Relaxed structures from a DFT study of an O vacancy near the interface of orthorhombic HfO2(100) on amorphous SiO2

They can include metastable forms and reference structures, such as a clean host or a free molecule. Learned potentials proposed many of the starting structures, and made any amorphous part.

A periodic cell (Hf50O173Si37, charge -2), relaxed in r2SCAN:
260
Lattice="11.2608 0 0 0.0512 11.2991 0 0 0 25.829" pbc="T T T"
O 11.131 10.243 0.004
O 6.689 1.08 0.13
O 4.923 7.587 0.232
O 9.238 1.94 0.326
O 2.861 5.993 0.28
O 7.23 8.828 0.256
O 0.312 6.742 0.359
O 2.416 10.904 0.359
O 4.548 3.963 0.732
Hf 2.454 1.829 0.874
Hf 1.066 4.908 0.918
Hf 9.046 4.133 0.966
Hf 11.273 8.602 1.175
Hf 3.547 9.329 1.157
Hf 6.816 10.698 1.226
Hf 4.628 5.838 1.444
Hf 8.221 7.415 1.408
Hf 10.422 0.651 1.456
O 4.228 1.282 1.602
Hf 5.785 2.731 1.574
O 8.785 10.679 1.721
O 10.864 3.679 1.845
O 6.593 6.217 1.849
O 1.85 8.395 1.893
O 2.078 3.378 2.318
O 0.976 1.109 2.447
O 5.334 10.02 2.381
O 7.645 3.333 2.477
O 8.878 5.599 2.561
O 9.934 7.911 2.551
O 6.581 0.906 2.697
O 4.158 7.84 2.652
O 11.028 10.212 2.661
O 3.307 5.51 2.888
O 0.746 6.058 2.964
O 7.51 8.635 3.008
O 3.017 10.582 3.005
O 9.769 1.623 3.127
Hf 4.638 0.578 3.54
Hf 0.36 2.878 3.603
Hf 7.016 5.117 3.596
Hf 2.41 7.245 3.626
Hf 9.261 9.685 3.692
Hf 3.785 3.749 3.787
Hf 7.913 1.837 4.024
Hf 10.279 6.277 4.013
Hf 5.637 8.592 3.955
Hf 1.302 10.852 3.967
O 3.273 1.77 4.418
O 10.308 4.207 4.508
O 5.832 6.535 4.498
O 1.231 8.724 4.5
O 8.099 11.062 4.554
O 0.48 1.323 5.021
O 9.521 8.103 5.038
O 5.055 10.369 5.011
O 7.266 3.598 5.078
O 1.717 3.581 5.191
O 8.462 5.828 5.213
O 3.982 8.112 5.239
O 10.683 10.351 5.241
O 6.167 1.315 5.309
O 2.631 6.056 5.322
O 4.642 4.221 5.609
O 6.916 8.811 5.696
O 9.1 2.031 5.78
O 0.08 6.49 5.775
O 2.374 11.006 5.771
Hf 2.264 1.825 6.244
Hf 4.519 6.338 6.206
Hf 0.08 8.598 6.231
Hf 6.823 10.865 6.247
Hf 9.081 4.094 6.258
Hf 10.318 0.636 6.569
Hf 5.855 2.889 6.635
Hf 1.389 5.117 6.622
Hf 8.082 7.402 6.556
Hf 3.639 9.664 6.58
O 4.109 1.742 7.146
O 6.383 6.194 7.107
O 1.91 8.528 7.139
O 10.886 3.936 7.167
O 8.632 10.796 7.173
O 0.81 1.141 7.583
O 9.85 7.947 7.631
O 5.394 10.217 7.642
O 7.623 3.438 7.717
O 3.197 5.599 7.742
O 8.748 5.675 7.823
O 4.261 7.95 7.833
O 10.995 10.173 7.792
O 6.5 1.171 7.94
O 1.981 3.375 7.918
O 7.492 8.527 8.345
O 9.733 1.726 8.443
O 5.244 3.925 8.411
O 0.776 6.242 8.353
O 3.072 10.79 8.383
Hf 2.498 7.403 8.837
Hf 9.189 9.709 8.838
Hf 4.714 0.658 8.908
Hf 0.172 2.879 8.908
Hf 6.916 5.217 8.866
Hf 10.172 6.416 9.145
Hf 1.212 10.794 9.103
Hf 7.895 1.936 9.311
Hf 3.409 4.055 9.306
Hf 5.671 8.685 9.255
O 5.663 6.582 9.681
O 1.214 8.735 9.65
O 10.272 4.34 9.817
O 3.512 1.957 9.965
O 8.225 11.219 9.952
O 0.63 1.223 10.087
O 9.56 8.15 10.219
O 5.135 10.45 10.226
O 2.706 5.833 10.26
O 10.662 10.35 10.325
O 7.264 3.717 10.394
O 8.372 5.969 10.371
O 3.864 8.185 10.523
O 6.15 1.468 10.588
O 1.588 3.541 10.605
O 4.625 4.299 11.037
O 11.25 6.552 11.011
O 6.951 8.92 10.964
O 9.097 2.211 11.146
O 2.246 10.818 11.102
Hf 4.443 6.393 11.415
Hf 0.129 8.648 11.403
Hf 2.164 1.564 11.466
Hf 9.008 4.274 11.455
Hf 9.938 0.419 11.635
Hf 6.715 10.938 11.617
Hf 1.226 5.263 11.818
Hf 8.205 7.545 11.807
Hf 5.893 3.052 12.054
O 6.364 6.33 12.144
Hf 3.342 9.486 12.247
O 1.813 8.223 12.295
O 10.802 3.987 12.504
O 0.274 1.479 12.591
O 8.441 11.038 12.568
O 3.006 5.787 12.811
O 3.464 1.012 12.924
O 9.868 8.167 12.864
O 10.971 10.304 12.903
O 8.764 5.793 12.958
O 5.169 10.354 13.037
O 6.088 1.268 13.087
O 1.888 3.274 13.238
O 7.452 3.783 13.202
O 4.607 7.714 13.153
Si 0.274 2.868 13.388
O 7.284 8.235 13.544
O 4.539 3.414 13.565
Si 6.089 7.199 13.552
Si 4.786 0.513 13.724
O 0.792 5.841 13.759
Si 10.318 9.272 13.981
Si 7.802 5.132 14.105
O 2.735 9.858 14.147
Si 3.157 3.5 14.346
Si 2.276 6.106 14.29
O 6.47 5.978 14.605
O 0.323 8.719 14.812
O 11.002 2.675 14.86
Si 1.906 8.909 15.13
O 9.194 9.615 15.105
O 2.878 4.868 15.156
O 2.554 7.42 15.164
O 4.766 0.675 15.359
O 2.837 2.335 15.441
O 8.697 4.959 15.444
O 0.395 0.286 15.964
Si 11.034 1.751 16.181
Si 4.092 1.822 16.313
O 9.491 7.344 16.396
O 5.023 3.163 16.485
O 9.484 1.533 16.603
Si 9.201 8.935 16.587
Si 9.396 5.758 16.672
O 1.841 9.498 16.665
O 10.791 5.005 17.023
Si 0.604 10.43 17.117
O 7.473 3.092 17.231
O 0.548 2.612 17.313
O 7.777 9.141 17.398
O 10.45 9.638 17.373
Si 6.015 3.597 17.682
O 3.688 1.375 17.826
Si 8.643 2.174 17.821
Si 11.04 3.804 18.098
O 6.076 5.17 18.099
O 8.615 5.571 18.062
O 0.955 11.227 18.484
O 7.956 0.999 18.679
O 9.676 3.103 18.668
Si 7.054 8.904 18.864
O 5.56 2.759 18.984
Si 7.322 5.806 18.962
O 5.439 9.025 19.159
Si 4.263 1.847 19.287
O 0.643 4.32 19.333
O 7.304 7.374 19.271
O 1.218 6.9 19.68
Si 8.396 0.102 19.948
O 7.76 9.945 19.878
Si 0.315 10.917 19.934
O 10.028 11.275 19.921
O 4.747 0.552 20.097
O 0.484 9.342 20.143
O 3.288 2.664 20.308
O 7.47 5.059 20.377
Si 1.159 5.427 20.358
O 3.051 8.727 20.364
Si 1.525 8.216 20.583
Si 4.659 8.766 20.588
O 2.664 5.117 20.817
O 0.943 0.476 21.094
O 5.086 4.354 21.125
O 8 0.863 21.29
Si 3.571 3.91 21.348
O 5.13 7.414 21.348
Si 6.575 4.616 21.648
Si 4.681 0.185 21.682
O 0.242 5.473 21.691
O 5.051 9.912 21.667
O 1.134 7.883 22.118
O 7.216 3.255 22.197
O 3.231 0.444 22.272
Si 7.235 1.669 22.434
Si 1.665 0.687 22.512
O 5.736 1.069 22.524
O 6.481 5.757 22.791
O 3.362 3.682 22.936
Si 0.504 6.574 22.869
Si 5.427 6.994 22.9
O 1.356 2.181 23.042
O 1.214 10.918 23.625
O 4.077 6.613 23.68
O 10.381 6.749 23.669
O 6.133 8.199 23.734
O 8.072 1.464 23.794
O 1.638 6.161 23.919
Si 2.475 2.871 24.041
Si 2.845 6.918 24.747
O 3.265 1.722 24.822
O 2.635 8.455 25.168
Si 1.117 11.082 25.223
Si 7.854 1.981 25.299
Si 10.138 6.434 25.265
Si 5.834 8.637 25.256
O 1.845 3.602 25.372
O 10.602 4.765 25.49
O 7.394 3.49 25.631
O 5.165 10.069 25.611
O 0.584 1.259 25.743
O 8.593 5.914 25.798
O 9.658 7.999 25.819

A periodic cell (Hf50O173Si37, charge +2), relaxed in r2SCAN:
260
Lattice="11.2608 0 0 0.0512 11.2991 0 0 0 25.829" pbc="T T T"
O 6.834 0.929 0.032
O 11.178 10.255 0.032
O 4.91 7.709 0.187
O 7.232 8.822 0.209
O 9.303 1.942 0.26
O 2.872 6.004 0.263
O 0.272 6.732 0.369
O 2.475 10.97 0.358
Hf 2.411 1.883 0.94
Hf 9.022 4.123 0.899
Hf 1.018 4.914 0.876
O 4.901 4.127 1.023
Hf 3.538 9.341 1.078
Hf 5.955 2.544 1.177
Hf 11.272 8.593 1.169
Hf 6.856 10.593 1.268
Hf 10.445 0.624 1.402
Hf 4.632 6.042 1.351
Hf 8.216 7.413 1.389
O 8.805 10.708 1.718
O 4.216 1.583 1.809
O 10.807 3.713 1.81
O 6.574 6.237 1.933
O 1.851 8.434 1.919
O 0.934 1.127 2.443
O 7.392 3.428 2.416
O 1.978 3.47 2.409
O 5.31 10.075 2.407
O 8.907 5.599 2.549
O 9.92 7.913 2.548
O 6.476 1.03 2.641
O 4.163 7.898 2.607
O 11.013 10.21 2.664
O 3.572 5.559 2.932
O 7.481 8.723 2.918
O 0.835 6.069 2.973
O 3.007 10.683 3.016
O 9.7 1.682 3.052
Hf 4.58 0.512 3.599
Hf 0.181 2.843 3.593
Hf 2.439 7.32 3.635
Hf 7.195 5.218 3.704
Hf 9.263 9.687 3.712
Hf 7.887 1.832 4.015
Hf 10.346 6.305 4.008
Hf 5.651 8.584 3.963
Hf 1.252 10.849 3.98
Hf 3.182 4.047 4.135
O 3.449 1.988 4.437
O 10.262 4.234 4.49
O 5.881 6.534 4.475
O 1.253 8.742 4.509
O 8.058 11.091 4.491
O 0.469 1.294 4.999
O 7.24 3.612 5.008
O 9.53 8.099 5.027
O 5.026 10.322 5.015
O 6.12 1.322 5.245
O 1.562 3.538 5.243
O 2.638 5.826 5.203
O 8.486 5.846 5.186
O 3.937 8.033 5.21
O 10.674 10.351 5.242
O 4.674 4.251 5.549
O 6.935 8.827 5.647
O 9.091 2.038 5.732
O 2.441 11.052 5.711
O 0.123 6.511 5.752
Hf 2.257 1.771 6.299
Hf 9.065 4.087 6.304
Hf 4.541 6.324 6.266
Hf 0.06 8.617 6.277
Hf 6.809 10.882 6.263
Hf 10.29 0.64 6.608
Hf 5.813 2.885 6.646
Hf 8.078 7.433 6.597
Hf 3.627 9.641 6.612
Hf 1.319 5.143 6.73
O 4.092 1.751 7.148
O 6.39 6.201 7.072
O 1.908 8.515 7.121
O 8.625 10.781 7.13
O 10.864 3.958 7.171
O 0.807 1.129 7.584
O 9.855 7.936 7.626
O 5.391 10.208 7.626
O 7.594 3.432 7.674
O 3.16 5.628 7.698
O 8.731 5.677 7.807
O 4.264 7.941 7.81
O 10.981 10.183 7.8
O 6.483 1.171 7.894
O 1.957 3.377 7.911
O 7.486 8.523 8.308
O 3.055 10.784 8.344
O 9.719 1.734 8.4
O 5.212 3.948 8.36
O 0.756 6.253 8.366
Hf 4.722 0.646 8.938
Hf 6.913 5.202 8.893
Hf 2.508 7.415 8.883
Hf 9.175 9.711 8.87
Hf 0.167 2.872 8.957
Hf 1.211 10.782 9.15
Hf 10.145 6.409 9.189
Hf 7.886 1.915 9.33
Hf 3.398 4.028 9.346
Hf 5.672 8.671 9.283
O 1.192 8.733 9.635
O 5.661 6.57 9.652
O 10.258 4.332 9.807
O 3.493 1.945 9.945
O 8.173 11.203 9.886
O 0.603 1.219 10.1
O 2.701 5.82 10.24
O 9.543 8.149 10.211
O 5.112 10.435 10.221
O 10.643 10.349 10.338
O 7.264 3.701 10.366
O 8.363 5.954 10.371
O 3.86 8.168 10.486
O 6.13 1.454 10.562
O 1.582 3.532 10.591
O 6.952 8.909 10.933
O 4.628 4.286 11.013
O 11.236 6.543 11.011
O 9.098 2.186 11.121
O 2.233 10.81 11.095
Hf 4.431 6.384 11.422
Hf 0.122 8.638 11.431
Hf 2.167 1.55 11.499
Hf 8.996 4.257 11.482
Hf 6.702 10.923 11.629
Hf 9.978 0.414 11.681
Hf 1.22 5.263 11.844
Hf 8.2 7.537 11.837
Hf 5.887 3.042 12.091
O 6.347 6.332 12.13
O 1.824 8.197 12.257
Hf 3.339 9.481 12.301
O 10.81 3.969 12.491
O 8.442 11.017 12.524
O 0.297 1.475 12.61
O 3.012 5.781 12.807
O 3.485 0.979 12.909
O 9.869 8.158 12.865
O 10.976 10.281 12.921
O 8.755 5.785 12.957
O 5.185 10.341 13.047
O 6.096 1.253 13.074
O 4.596 7.726 13.126
O 1.917 3.27 13.211
O 7.46 3.782 13.186
Si 0.302 2.875 13.402
O 7.266 8.239 13.524
O 4.543 3.402 13.555
Si 6.074 7.196 13.551
Si 4.803 0.499 13.747
O 0.804 5.828 13.76
Si 10.325 9.245 14.013
Si 7.801 5.128 14.128
O 2.716 9.843 14.153
Si 2.288 6.094 14.306
Si 3.166 3.482 14.362
O 6.457 5.973 14.588
O 0.339 8.672 14.802
O 11.081 2.701 14.878
O 9.198 9.585 15.117
O 2.89 4.853 15.155
O 2.581 7.412 15.159
Si 1.907 8.889 15.165
O 4.776 0.672 15.367
O 2.845 2.305 15.43
O 8.691 4.958 15.455
O 0.416 0.273 15.979
Si 11.068 1.748 16.186
Si 4.09 1.81 16.339
O 9.517 7.324 16.403
O 9.496 1.57 16.509
O 5.002 3.161 16.507
Si 9.21 8.91 16.611
Si 9.404 5.742 16.699
O 1.838 9.481 16.684
O 10.79 4.968 17.028
Si 0.608 10.426 17.144
O 7.457 3.069 17.212
O 0.568 2.586 17.34
O 7.786 9.1 17.41
O 10.454 9.633 17.385
Si 6.015 3.58 17.702
O 3.678 1.358 17.846
Si 8.647 2.145 17.752
Si 11.03 3.769 18.109
O 6.087 5.145 18.137
O 8.622 5.561 18.086
O 8.012 0.889 18.532
O 0.963 11.209 18.515
O 9.66 3.055 18.646
Si 7.069 8.882 18.878
O 5.567 2.728 19.002
Si 7.333 5.79 18.994
O 5.449 9.021 19.146
Si 4.263 1.829 19.305
O 7.302 7.356 19.315
O 0.616 4.29 19.356
O 1.201 6.884 19.694
Si 8.415 0.093 19.872
O 7.781 9.934 19.885
O 9.997 -0.001 19.995
Si 0.327 10.917 19.969
O 4.739 0.534 20.124
O 0.471 9.342 20.207
O 3.297 2.645 20.347
O 3.039 8.729 20.334
O 7.487 5.043 20.418
Si 1.131 5.408 20.361
Si 4.646 8.754 20.548
Si 1.525 8.205 20.579
O 2.62 5.094 20.876
O 1.007 0.478 21.116
O 7.944 0.994 21.105
O 5.08 4.375 21.121
O 5.085 7.386 21.315
Si 3.576 3.909 21.354
Si 4.721 0.146 21.695
Si 6.564 4.622 21.667
O 0.198 5.463 21.695
O 5.042 9.867 21.666
O 1.183 7.854 22.136
Si 7.253 1.67 22.35
O 7.16 3.269 22.3
O 3.307 0.438 22.375
Si 1.732 0.655 22.523
O 5.802 0.989 22.556
O 6.438 5.765 22.822
Si 0.479 6.569 22.842
Si 5.394 7.006 22.855
O 3.42 3.695 22.974
O 1.469 2.114 23.178
O 1.261 10.874 23.634
O 8.203 1.386 23.654
O 4.044 6.672 23.687
O 10.358 6.78 23.658
O 6.111 8.233 23.676
O 1.572 6.138 23.957
Si 2.595 2.871 24.091
Si 2.788 6.93 24.702
O 3.478 1.877 25.012
Si 7.986 1.853 25.147
Si 10.102 6.445 25.226
O 2.573 8.459 25.201
Si 5.846 8.719 25.166
Si 1.162 11.086 25.209
O 1.875 3.585 25.437
O 7.372 3.322 25.534
O 10.554 4.764 25.452
O 5.194 10.134 25.614
O 0.618 1.261 25.736
O 8.548 5.904 25.784
O 9.637 7.998 25.822

A periodic cell (Hf50O173Si37, charge -2), relaxed in r2SCAN:
260
Lattice="11.2608 0 0 0.0512 11.2991 0 0 0 25.829" pbc="T T T"
O 11.223 10.318 0.034
O 6.732 0.892 0.131
O 7.284 8.825 0.213
O 9.248 1.927 0.291
O 2.908 5.943 0.268
O 0.285 6.773 0.363
O 2.5 11.042 0.375
O 4.335 3.743 0.747
Hf 2.591 2.014 0.896
Hf 8.938 4.139 0.942
Hf 1.001 4.937 0.902
Hf 11.232 8.642 1.167
Hf 3.502 9.469 1.244
Hf 4.766 5.687 1.314
Hf 6.864 10.578 1.335
Hf 10.468 0.702 1.447
Hf 8.184 7.422 1.448
Hf 5.876 2.791 1.504
O 8.857 10.74 1.724
O 4.243 1.416 1.82
O 10.793 3.698 1.836
O 1.792 8.449 1.911
O 6.415 6.735 2.33
O 1.995 3.497 2.399
O 5.297 10.036 2.449
O 1.024 1.147 2.469
O 7.805 3.214 2.531
O 8.786 5.606 2.535
O 4.101 7.899 2.541
O 9.897 7.913 2.554
O 6.542 0.934 2.737
O 11.059 10.227 2.666
O 3.492 5.563 2.839
O 7.534 8.91 2.918
O 0.766 6.068 2.955
O 3.02 10.629 3.06
O 9.818 1.584 3.175
Hf 6.951 4.987 3.496
Hf 4.667 0.504 3.64
Hf 0.272 2.854 3.583
Hf 2.422 7.268 3.565
Hf 9.307 9.73 3.689
Hf 5.704 8.303 3.808
Hf 10.259 6.268 4.007
Hf 1.283 10.875 3.982
Hf 7.915 1.82 4.058
Hf 3.421 4 4.052
O 3.405 1.881 4.468
O 10.297 4.22 4.516
O 1.275 8.726 4.512
O 5.766 6.328 4.604
O 8.137 11.067 4.589
O 0.505 1.305 5.046
O 9.548 8.104 5.024
O 5.055 10.283 5.04
O 7.258 3.583 5.122
O 1.669 3.528 5.223
O 2.7 5.807 5.172
O 8.502 5.828 5.23
O 3.968 8.011 5.183
O 6.151 1.263 5.322
O 10.717 10.348 5.254
O 6.921 8.714 5.62
O 0.141 6.489 5.732
O 9.13 2.038 5.799
O 4.601 4.176 5.759
O 2.43 11.009 5.764
Hf 0.095 8.586 6.225
Hf 6.817 10.775 6.218
Hf 2.291 1.773 6.269
Hf 9.063 4.094 6.272
Hf 4.547 6.295 6.262
Hf 3.672 9.601 6.54
Hf 10.318 0.625 6.586
Hf 1.356 5.104 6.649
Hf 8.1 7.374 6.558
Hf 5.857 2.849 6.66
O 6.402 6.188 7.147
O 1.929 8.461 7.116
O 4.114 1.704 7.189
O 10.892 3.938 7.178
O 8.635 10.761 7.169
O 0.818 1.115 7.602
O 9.868 7.917 7.628
O 5.404 10.171 7.648
O 7.625 3.414 7.746
O 3.146 5.597 7.727
O 8.753 5.649 7.842
O 4.275 7.918 7.829
O 11.011 10.148 7.796
O 1.983 3.349 7.924
O 6.501 1.139 7.962
O 7.5 8.519 8.336
O 5.246 3.916 8.438
O 0.765 6.223 8.358
O 3.076 10.736 8.371
O 9.738 1.703 8.455
Hf 2.503 7.388 8.844
Hf 9.199 9.69 8.837
Hf 4.715 0.613 8.916
Hf 0.174 2.857 8.922
Hf 6.923 5.19 8.889
Hf 1.224 10.777 9.111
Hf 10.169 6.397 9.159
Hf 7.892 1.908 9.325
Hf 3.41 4.022 9.316
Hf 5.682 8.659 9.261
O 1.213 8.714 9.646
O 5.666 6.561 9.693
O 10.275 4.318 9.83
O 3.515 1.93 9.97
O 8.234 11.194 9.959
O 0.629 1.203 10.103
O 9.56 8.13 10.223
O 5.135 10.413 10.244
O 2.711 5.807 10.257
O 10.67 10.329 10.329
O 7.264 3.692 10.419
O 8.374 5.946 10.386
O 3.863 8.158 10.52
O 6.154 1.438 10.606
O 1.589 3.519 10.609
O 11.256 6.535 11.017
O 6.959 8.896 10.967
O 4.62 4.273 11.052
O 2.258 10.801 11.103
O 9.102 2.189 11.159
Hf 4.446 6.369 11.419
Hf 0.134 8.63 11.407
Hf 2.169 1.545 11.475
Hf 9.011 4.251 11.472
Hf 9.949 0.399 11.64
Hf 6.722 10.914 11.63
Hf 1.23 5.244 11.823
Hf 8.211 7.525 11.818
Hf 5.897 3.03 12.07
O 6.366 6.309 12.152
Hf 3.354 9.467 12.249
O 1.82 8.21 12.294
O 10.809 3.97 12.511
O 0.28 1.463 12.608
O 8.451 11.015 12.573
O 3.006 5.777 12.815
O 3.476 1.002 12.926
O 9.873 8.152 12.869
O 10.981 10.286 12.905
O 8.768 5.776 12.97
O 6.099 1.251 13.104
O 5.175 10.339 13.05
O 1.897 3.267 13.232
O 7.457 3.766 13.22
O 4.61 7.701 13.152
Si 0.285 2.855 13.397
O 7.285 8.219 13.549
O 4.546 3.404 13.578
Si 6.09 7.182 13.557
Si 4.793 0.5 13.735
O 0.792 5.834 13.76
Si 10.323 9.259 13.986
Si 7.805 5.119 14.119
O 2.739 9.847 14.145
Si 3.159 3.494 14.349
Si 2.274 6.1 14.294
O 6.471 5.966 14.614
O 0.328 8.709 14.818
O 11.033 2.687 14.878
Si 1.91 8.904 15.135
O 9.199 9.608 15.106
O 2.876 4.861 15.159
O 2.555 7.413 15.168
O 4.764 0.671 15.368
O 2.827 2.325 15.435
O 8.702 4.961 15.458
O 0.402 0.294 15.981
Si 11.037 1.758 16.195
Si 4.085 1.823 16.311
O 9.495 7.346 16.407
O 5.003 3.175 16.474
O 9.476 1.545 16.579
Si 9.204 8.937 16.593
Si 9.394 5.761 16.689
O 1.845 9.501 16.667
O 10.785 5.002 17.047
Si 0.611 10.433 17.128
O 7.452 3.1 17.198
O 0.532 2.61 17.347
O 7.78 9.15 17.4
O 10.455 9.642 17.374
Si 6.002 3.616 17.663
O 3.679 1.384 17.824
Si 8.616 2.174 17.79
Si 11.008 3.799 18.124
O 6.071 5.188 18.08
O 8.607 5.581 18.076
O 0.961 11.222 18.502
O 7.922 0.986 18.627
O 9.633 3.094 18.662
Si 7.036 8.918 18.857
O 5.549 2.789 18.97
Si 7.307 5.819 18.964
O 5.416 9.048 19.121
Si 4.255 1.874 19.277
O 7.284 7.388 19.268
O 0.573 4.308 19.387
O 1.13 6.9 19.684
O 9.951 0.001 19.887
Si 8.368 0.124 19.918
O 7.729 9.966 19.879
Si 0.283 10.921 19.938
O 4.759 0.588 20.086
O 0.43 9.343 20.143
O 3.268 2.689 20.286
O 3.007 8.707 20.305
O 7.447 5.062 20.375
Si 1.123 5.434 20.375
Si 4.616 8.772 20.538
Si 1.48 8.218 20.569
O 2.655 5.149 20.753
O 0.896 0.457 21.124
O 5.066 4.362 21.123
O 7.981 0.93 21.236
Si 3.544 3.944 21.32
O 5.122 7.428 21.282
O 4.965 9.92 21.627
Si 4.662 0.201 21.662
Si 6.551 4.635 21.654
O 0.266 5.472 21.748
O 1.117 7.906 22.116
O 3.219 0.52 22.241
O 7.175 3.274 22.232
Si 7.219 1.68 22.421
Si 1.653 0.719 22.513
O 5.737 1.042 22.523
O 6.455 5.795 22.774
O 3.294 3.743 22.904
Si 0.495 6.611 22.897
Si 5.405 7.044 22.85
O 1.316 2.211 23.03
O 4.015 6.667 23.566
O 6.106 8.289 23.636
O 10.354 6.783 23.673
O 1.27 10.971 23.672
O 8.071 1.436 23.767
Si 2.422 2.931 24.019
O 1.609 6.248 23.979
O 3.254 1.808 24.805
Si 2.896 6.908 24.766
Si 5.896 8.481 25.233
Si 7.85 1.844 25.301
O 1.782 3.678 25.329
Si 10.084 6.472 25.268
O 2.841 8.423 25.292
Si 1.187 11.209 25.262
O 10.514 4.81 25.495
O 7.286 3.331 25.663
O 0.636 1.366 25.786
O 8.502 5.966 25.8
O 5.361 7.082 25.788
O 9.641 8.033 25.823
O 5.122 9.812 25.752
